| Crystal | Symmetry | Case | Method | Remark | Surface energy σ [J/m2] |
|---|---|---|---|---|---|
| LiSc5P4S2 | R-3m | (0001) surface | r²SCAN | - | 0.54 |
| Pd$_2$CoTi(101) surface | P4/mmm | - | GGA-PBEsol | - | 2.41 |
| As2TeSeS | P21/m | (103) surface | r2SCAN+rVV10 | perhaps lowered by a distortion | 0.14 |
| Mg$_2$SiO$_4$ (magnesium orthosilicate) | Pbam | (101) facet | r²SCAN | - | 1.18 |
| CuAgI$_2$(100) surface | I$\bar{4}$2d | - | r2SCAN+rVV10 | - | 0.24 |
| B20 nickel monosilicide(110) surface | P2$_1$3 | no spin | r²SCAN | - | 1.03 |
| Mn4SiB | P3m1 | (0001) surface | r²SCAN | - | 1.32 |
| NaAgZr2N2S2 | Pm | (001) surface | r²SCAN | - | 0.36 |
| Fe$_6$Mn$_2$Zr(001) surface | I4$_1$/amd | - | r²SCAN | - | 2.12 |
| beta-SrBr2 | Fm-3m | (331) surface | r²SCAN | - | 0.22 |
| ZnPd$_2$FeP(102) surface | P4/nmm | - | r²SCAN | - | 1.25 |
| BiCa$_2$LiO(101) surface | P4/mmm | - | r2SCAN+rVV10 | may be polar | 1.44 |
| WBaSe$_4$(011) surface | Pnma | - | r2SCAN+rVV10 | perhaps lowered by a distortion | 0.31 |
| PbS$_2$ (lead(IV) sulfide) | P$\bar{3}$m1 | (01$\bar{1}$1) facet | r2SCAN+rVV10 | - | 0.25 |
| Zr$_3$O(041) surface | Cmc2$_1$ | - | GGA-PBEsol | - | 1.86 |
| Fe$_6$SiB(11$\bar{1}$) surface | P2$_1$/m | - | r²SCAN | - | 1.96 |
| MoLaN$_3$(10$\bar{1}$4) surface | R3c | - | r²SCAN | may be polar | 2.10 |
| Co2MnO5(OH) | Pmn21 | (011) surface | r2SCAN+rVV10 | - | 1.38 |
| CoCaN(102) surface | P4$_2$/mmc | - | GGA-PBEsol | - | 1.53 |
| ZrSc$_2$O(130) surface | Cmmm | - | r²SCAN | - | 1.54 |
| CoFe$_4$B$_3$(114) surface | I4/mcm | - | GGA-PBEsol | - | 3.06 |
| Al$_2$Mn$_4$B$_4$O$_{12}$Te(312) surface | I$\bar{4}$2m | - | r2SCAN+U | - | 1.13 |
| NbO(PO$_4$) (niobium oxyphosphate) | P$\bar{4}$m2 | (100) facet | r²SCAN | - | 1.36 |
| ordered CrSeI$_{0.5}$Br$_{0.5}$(101) surface | Pm | - | r2SCAN+rVV10 | may be polar | 0.53 |
| rock-salt HfN | Fm-3m | (100) surface | r²SCAN | - | 1.67 |
| Ta$_3$LiN$_4$(011) surface | Pnnm | - | r²SCAN | - | 2.27 |
| Au4BeCd3 | I4/mmm | (110) surface | r2SCAN+rVV10 | - | 0.64 |
| AlMn$_2$AgTe$_4$(103) surface | P$\bar{4}$m2 | - | r2SCAN+rVV10 | may be polar | 0.47 |
| In$_2$GePo(102) surface | I$\bar{4}$2d | - | r2SCAN+rVV10 | - | 0.56 |
| C$_5$H$_5$N$_3$S$_3$(40$\bar{1}$) surface | C2/c | - | r2SCAN+rVV10 | - | 0.16 |
| MnGeSb$_2$(110) surface | I$\bar{4}$2d | - | r2SCAN+rVV10 | - | 0.72 |
| PtSe | P42/mmc | (101) surface | r²SCAN | - | 0.74 |